First-principles data

| crystal | symmetry | system | theory | valence band maximum below the vacuum level [eV] |
|---|---|---|---|---|
| Ga5P2As3 | Imm2 | (100) surface, 7.9 Å film | PBEsol+D3 | 5.1 |
| P | - | 2D form, under +0.8% of biaxial strain in its plane | HSE06 hybrid DFT | 5.5 |